First-principles data

Pd7Nb3Te2 (Immm), (001) face; r²SCAN; adsorption energy of whole H2S in r2SCAN: -0.10 eV
Ni3Co (P63/mmc), (0001) face; r²SCAN; adsorption energy of whole H2S in r2SCAN: -0.54 eV
Mo7VPd4N6 (P-6m2), (0001) face; r²SCAN; adsorption energy of whole H2S in r2SCAN: -0.54 eV
PbPd6Te (Fm-3m), (111) face; r²SCAN; adsorption energy of whole H2S in r2SCAN: -0.52 eV
Be3Ni (Pm-3m), (111) face; r²SCAN; adsorption energy of whole H2S in r2SCAN: -0.25 eV
NiAs-type BiPt, (11-20) face; r²SCAN; adsorption energy of whole H2S in r2SCAN: -0.25 eV
PbCuPd5Mn3 (C2/m), (001) face; r²SCAN; adsorption energy of whole H2S in r2SCAN: -0.17 eV
Pt10As3Te17 (P-1), (001) face; r²SCAN; adsorption energy of whole H2S in r2SCAN: -0.15 eV
Pd3As2P4 (Pbca), (100) surface; r²SCAN; adsorption energy of whole H2S in r2SCAN: -0.35 eV
PbPd6Mn3 (P4/mmm), (001) face; r²SCAN; adsorption energy of whole H2S in r2SCAN: -0.55 eV
MnP-type PdGe, (011) face; r²SCAN; adsorption energy of whole H2S in r2SCAN: -0.28 eV
Ni3ZrP3 (I4/mmm), (001) face; r²SCAN; adsorption energy of whole H2S in r2SCAN: -0.15 eV
L12 SnNi3, (111) face; r²SCAN; adsorption energy of whole H2S in r2SCAN: -0.45 eV
PtHg2 (P4/mmm), (100) surface; r²SCAN; adsorption energy of whole H2S in r2SCAN: -0.26 eV
Ni3Sb (Pm-3m), (111) face; r²SCAN; adsorption energy of whole H2S in r2SCAN: -0.31 eV